Simulation summary

formula & space group & system & theory & remark & result & experimental value \\
\hline
La2O2Te (lanthanum oxytelluride) & No. 139 & - & PBE0 & - & calculated E_g 3.5 eV & - \\
Heusler Rh2CuSn & Fm-3m & +3.6% biaxial strain in the (001) plane & PBE & - & lowest Γ-point phonon frequency excluding acoustic modes (imaginary reported as negative) 132.6 cm-1 & - \\
NiPdAl2 & No. 11 & - & SevenNet-0 (machine-learned potential) & - & volume 14 A^3/atom & - \\
SrFe2PbO6 & No. 123 & - & PBE & - & enthalpy of formation -1.6 eV per atom & - \\
ordered AgCl0.6I0.4 & No. 71 & under biaxial strain of +3% in the (001) plane, other dimensions fixed & PBEsol & - & average in-plane stress (σ_xx + σ_yy)/2 (tensile > 0) 2.873 GPa & - \\
SnGeSTe & No. 160 & strained +2.25% in shear between [1-100] and [0001] & SCAN & - & harmonic mean of the directional hole effective masses 0.113 mₑ & - \\
CuFe7C2 & No. 123 & - & PBE & - & total DOS at the Fermi energy 0.507 states/eV per atom; spin polarisation near the Fermi level -29.16 %; max. atomic spin moment m_s 2.914 Bohr magnetons & - \\
2H-SiC & P63mc & started as wurtzite & PBE & - & Hill-averaged shear modulus G_H 184.2 GPa; VRH-averaged elastic modulus E 429.2 GPa; ΔE relative to Imm2 -362.4 meV/atom & SiC (phase not stated): Young's modulus 410 GPa (dense ceramic); SiC (α, P63mc): shear modulus 200 GPa \\
MoVS4 & P-6m2 & +2% biaxial strain in the (0001) plane & LDA & - & net magnetic moment μ 0.1 Bohr magnetons per atom & - \\
BiInSe3 & - & freestanding sheet & PBE+D4 & - & lowest Γ-point phonon frequency excluding acoustic modes (imaginary reported as negative) 32.37 cm-1 & - \\
FePdB & Cm & - & PBE & - & net magnetic moment μ 0.8 Bohr magnetons per atom & - \\
HfMoCo2Si2 & Pmc21 & -1.5% biaxial strain in the (001) plane & PET-MAD-S 1.6 (machine-learned potential) & - & volume 13 A^3/atom & - \\
Mg3O2Se & No. 164 & - & PBE & - & enthalpy of formation -1.9 eV per atom & - \\
L10 PtPd & P4/mmm & +0.75% biaxial strain in the (001) plane & PET-OMat-S (machine-learned potential) & - & lowest Γ-point phonon frequency excluding acoustic modes (imaginary reported as negative) 140.8 cm-1 & - \\
ZnPtAs2 & R3m & - & PET-MAD-S 1.6 (machine-learned potential) & - & Hill-averaged shear modulus G_H 11.28 GPa; VRH-averaged elastic modulus E 32.30 GPa; second-order elastic constant C11 94.81 GPa; second-order elastic constant C12 66.69 GPa; second-order elastic constant C13 70.43 GPa; second-order elastic constant C33 104.9 GPa & - \\
Ruddlesden–Popper Li2La2Ti3O10 & - & at 12 gigapascals & PBEsol & - & volume 10 A^3/atom & - \\
MgCdZn2O4 & No. 6 & (001)-plane biaxial strain: +0.8% & PBE & - & harmonic mean of the directional hole effective masses 0.534 mₑ; E_strained − E_unstrained 0.812 meV/atom; average in-plane stress (σ_xx + σ_yy)/2 (tensile > 0) 1.230 GPa & - \\
GaN (gallium nitride) & No. 225 & at the lattice parameters of AlN & PBEsol & - & avg. NN distance r_NN 2.022 Å; average of the 6 shortest interatomic distances from the Ga site 2.022 Å & - \\
GaAs (gallium arsenide) & No. 194 & at 4 gigapascals & PBEsol & - & volume change -4.477 % & - \\
wurtzite Si0.5Ge0.5 & No. 186 & uniaxially strained by +1.2% along [11-20] & PET-OMAD-S (machine-learned potential) & - & volume 21 A^3/atom & - \\
Sr2PbSnO6 & No. 225 & - & MACE-MPA-0 (machine-learned potential) & - & volume 15 A^3/atom & - \\
H2NbBiO6 & No. 148 & - & PBEsol & doubtful: it includes the strain energy of another functional's geometry & enthalpy of formation -1.4 eV per atom & - \\
LaPd2Si & No. 166 & - & PBE & - & volume 21 A^3/atom & - \\
simple cubic arsenic & - & - & optB88-vdW & doubtful: the k-mesh, or the interpolation on it, may be too coarse & K_0 70 GPa & As (R-3m): bulk modulus 59 GPa \\